First-principles data

[PBEsol ΔSCF on HSE06 geometries] Al2O3 on Al0.25Ga0.75N(0001), Ga atom (bonded to 2 N at 1.84 to 1.85 Å and 1 O at 1.92 Å; 1.9 Å from the defect's centre; 1.5 Å into the Al0.25Ga0.75N from the interface at the Ga face (0001) of Al0.25Ga0.75N) at an N vacancy (charge +3; 1.5 Å into the Al0.25Ga0.75N from the interface at the Ga face (0001) of Al0.25Ga0.75N) in a stack (remark: atoms' shifts narrowly missed their lab check; one small model of the interface; the glass has partly ordered; includes a wider rearrangement of the stack; atoms move off their sites): core-hole screening contribution to the Ga 2p shift with respect to the same atom in the absence of the defect = -0.18 eV